Simulation summary

Calculations on the etch step HBr(g) → Br (on 3 Co) + H (on 3 Co) (HBr breaking its H-Br bond) on pristine Co(0001) surface (0.84 nm² cell) with rev-vdW-DF2//r2SCAN+rVV10 (remark: not checked against measurements) yield a reaction energy ΔE<sub>r</sub> from the isolated reactants to the product of -2.14 eV.
Calculations on the aqueous cleavage of the B-O bond of B(OH)2-OB(OH)2 (a cluster model of B2O3) by HF2⁻ (3 further explicit waters, etchant at 1 mol/L, associative path) with PBE0-D3(BJ)/SMD//B3LYP-D4 (remark: this method missed its lab check) yield a G<sub>rel</sub> of the reactant complex (RC) at 25 °C, with the infinitely separated reactants set to zero of 8.0 kJ mol⁻¹, a ΔG at 25 °C from the separated reactants to the first transition state (B–F bond formation with hydrogen transfer) of 49.8 kJ mol⁻¹, a Gibbs free energy of the intermediate (adduct) relative to the separated reactants at 25 °C of 13.0 kJ mol⁻¹, a Gibbs free energy ΔG at 25 °C of the second transition state, in which the B–O bond breaks and H is transferred, referenced to infinitely separated reactants of 43.6 kJ mol⁻¹ and a Gibbs energy ΔG of the post-reactive complex relative to the reactants at infinite separation (25 °C) of -5.7 kJ mol⁻¹.
Calculations on gaseous Ga(O2CH)3 (name: tris(formato)gallium) with ωB97M-V//ωB97X-D3(BJ) (remark: not checked against measurements) yield an ionization energy without geometry relaxation of 11.61 eV, an adiabatic ionization energy (AIE) including structural rearrangement of the cation of 10.27 eV, an AEA (anion rearranges) of 0.95 eV and a vertical detachment energy of the isomerized anion of 3.62 eV.
Calculations on a single Pd vacancy at the mixed Pd/Si-terminated Pd<sub>2</sub>Si(11-21) surface (Fe<sub>2</sub>P type) (top atoms shifted to the lowest form found in the cut's own cell) with RPBE (remark: not checked against measurements; the crystal distorts easily, so it may depend on the cell) yield an E<sub>f</sub>^eff at 300 °C (relative to stoichiometric bulk) of 0.59 eV.
With LAK on r2SCAN geometries, we obtain for an In atom (neighbours O at 2.03, 2.09, 2.10, 2.15 and 2.24 Å; nearest metal In at 3.21 Å; 5.12 Å from the defect) at an O vacancy (charge +1; the missing O was bonded to 4 In; nearest metals In at 2.0 Å, In at 2.3 Å, In at 2.6 Å, In at 3.4 Å and In at 3.9 Å) in amorphous In-Ga oxide (In:Ga = 3:1) (remark: a learned potential made the glass; it may ionize in a larger cell; this form is never the stable one in HSE06) a l = 0 component of the spin population in the atom's PAW augmentation sphere of 0.003 electrons, a spin-up minus spin-down p occupancy of the atom's PAW sphere of 0.002 electrons and an atomic d spin population ρ<sub>d</sub> within the PAW radius of 0.001 electrons.
With optB88-vdW//rev-vdW-DF2, we obtain for Ru(0001) with adsorbed CH<sub>2</sub>C(O)O (remark: the same calculation in rev-vdW-DF2 missed its lab check) an E<sub>f</sub> [CH<sub>4</sub>(g)/H<sub>2</sub>O(g)/H<sub>2</sub>(g) reference] of 1.52 eV.
Calculations on an O atom (bonded to 4 In; 3.49 Å from the defect) at an O vacancy (charge 0; the missing O was bonded to 3 In; nearest metals In at 1.5 Å, In at 1.9 Å, In at 2.6 Å, In at 3.0 Å and In at 3.5 Å) in amorphous In-Ga-Zn-O (In:Ga:Zn = 10:1:1) with r²SCAN (remark: not checked against measurements; a learned potential made the glass; with the core hole its sign may differ) yield an initial-state O 1s binding energy relative to the average for oxygen in the defect-free film of -0.05 eV and an initial-state contribution to the O 1s binding energy shift, referenced to the same atom with no defect present of 0.17 eV.
Calculations on an O atom (bonded to 1 In and 2 Ga; 2.91 Å from the defect) at interstitial H (charge +1; as a hydroxyl; nearest metals Zn at 2.4 Å, In at 2.5 Å, In at 2.7 Å, In at 2.7 Å and Zn at 3.6 Å) in low-density amorphous InGaZnO<sub>4</sub> (5.24 g/cm³) with HSE06 on r2SCAN geometries (remark: such values missed their lab check; a learned potential made the glass) yield a C_Q (e²qQ/h) of ¹⁷O of 5.20 MHz.
Calculations on a free-standing (100) film of 6 cation layers cut from brookite (Pbca) TiO2 (indexed on a 9.2 × 5.4 × 5.1 Å cell, with 1 HF taken up on each face per 28 Å² cell) with r2SCAN+rVV10 (remark: not checked against measurements; sensitive to the arrangement of H; the k-mesh can miss a band edge) yield a mean electron affinity χ of the two faces, referenced to the bulk conduction band minimum of 5.47 eV.
Calculations on gaseous TiF4(NCMe) (name: (acetonitrile)tetrafluorotitanium) with ωB97X-D3(BJ) yield a ZPE of 1.553 eV.
Calculations on wurtzite Al<sub>0.75</sub>Sc<sub>0.25</sub>N alloyed with Gd at 8.33% of the cation sites (stress-free, one quasi-random Al32Sc12Gd4N48 cell, uniform polarization reversal through the layered hexagonal structure) with r2SCAN+rVV10 yield a spontaneous polarisation along c, taken as half the switched charge of 109.8 μC/cm2, an average relative displacement of anions and cations on polarization reversal of 1.077 Å and a path-averaged Z* per anion of -3.00 e.
Calculations on the carbon–chromium complex (C<sub>Si</sub>–Cr<sub>i</sub>) in diamond cubic silicon in Fd-3m, cubic (in its lowest form at each charge) with HSE06 (remark: the pair may not be bound) yield an ε(1+/0) − E<sub>v</sub> of 0.61 eV, a dε(+1/0)/dP, referenced to the VBM of 44 meV/GPa and a pressure coefficient of the energy separation from the (+1/0) level up to the CBM of -61 meV/GPa.